Computed values

Task: estimate the PBEsol result for ZnNiY2O6 in C2/m.
Answer: mean Y-site bond distance (CN = 5) 2.285 Å